Computed values

[GGA-PBEsol] TiMoN2 (P-6m2), (11-20) surface, 5.7 Å film: mean NN distance = 2.032 Å, slab thickness d between the centres of the outermost atoms = 4.160 Å, minimum atomic pair distance r_min = 1.972 Å
[PBE+D3(BJ)] PdS6WZr (Cm, No. 8), ultrathin sheet, 2 ML: mean NN distance = 2.403 Å, vertical distance between the top and bottom atoms = 9.289 Å, average layer-to-layer distance = 5.600 Å
[GGA-PBE] Si2Ta, (0001) slab, about 9 Å thick, with molybdenum in place of the outermost tantalum: mean NN distance = 2.527 Å, vertical distance between the top and bottom atoms = 6.682 Å, nearest-neighbor distance between a substituted site and the rest of the film = 2.450 Å
[GGA-PBE] GeMoSi (I4mm, No. 107), (110)-oriented surface, 7.0 Å thick: mean NN distance = 2.581 Å, slab thickness d between the centres of the outermost atoms = 4.909 Å, minimum atomic pair distance r_min = 2.526 Å
[GGA-PBEsol] CoPt (C2/m, No. 12), (001)-oriented surface, 13.3 Å thick: mean NN distance = 2.537 Å, slab thickness d between the centres of the outermost atoms = 11.77 Å, minimum atomic pair distance r_min = 2.510 Å
[GGA-PBE] CuSbTi (P6_3/mmc, No. 194), (10-10)-oriented surface, 7.8 Å thick: mean NN distance = 2.666 Å, slab thickness d between the centres of the outermost atoms = 6.554 Å, minimum atomic pair distance r_min = 2.523 Å
[LDA] AuCuSn2 (Pnnm, No. 58), (010)-oriented surface, 7.2 Å thick: mean NN distance = 2.617 Å, slab thickness d between the centres of the outermost atoms = 5.446 Å, minimum atomic pair distance r_min = 2.590 Å
[GGA-PBE] Mg2SSe (P3m1), (11-20) surface, 10.4 Å film: mean NN distance = 2.453 Å, slab thickness d between the centres of the outermost atoms = 8.811 Å, minimum atomic pair distance r_min = 2.367 Å
[GGA-PBEsol] rock-salt VC (Fm-3m), (001) surface, 14.4 Å film: mean NN distance = 2.009 Å, slab thickness d between the centres of the outermost atoms = 12.46 Å, minimum atomic pair distance r_min = 1.916 Å
[GGA-PBEsol] InO3Sc (C2/m, No. 12), (001)-oriented surface, 13.1 Å thick: mean NN distance = 2.073 Å, slab thickness d between the centres of the outermost atoms = 10.90 Å, minimum atomic pair distance r_min = 1.978 Å
[GGA-PBE] AlGaO3 (R3c, No. 161), (11-20)-oriented surface, 7.4 Å thick: mean NN distance = 1.858 Å, slab thickness d between the centres of the outermost atoms = 6.953 Å, minimum atomic pair distance r_min = 1.770 Å
[GGA-PBEsol] Bi2Ca (Cmcm, No. 63), (001)-oriented surface, 4.5 Å thick: mean NN distance = 3.064 Å, slab thickness d between the centres of the outermost atoms = 2.577 Å, minimum atomic pair distance r_min = 2.957 Å
[GGA-PBEsol] CNNbZr (R3m, No. 160), (11-20)-oriented surface, 8.0 Å thick: mean NN distance = 2.119 Å, slab thickness d between the centres of the outermost atoms = 6.355 Å, minimum atomic pair distance r_min = 2.044 Å
[GGA-PBEsol] InNbSi2 (R3m, No. 160), (11-20)-oriented surface, 6.9 Å thick: mean NN distance = 2.548 Å, slab thickness d between the centres of the outermost atoms = 6.277 Å, minimum atomic pair distance r_min = 2.360 Å
[GGA-PBE] LiS3SbSr (P2_1/c, No. 14), (010)-oriented surface, 12.4 Å thick: mean NN distance = 2.486 Å, slab thickness d between the centres of the outermost atoms = 11.50 Å, minimum atomic pair distance r_min = 2.321 Å
[GGA-PBE] Ca4O5Zn (I4/m, No. 87), (110)-oriented surface, 5.3 Å thick: mean NN distance = 2.148 Å, slab thickness d between the centres of the outermost atoms = 3.938 Å, minimum atomic pair distance r_min = 2.035 Å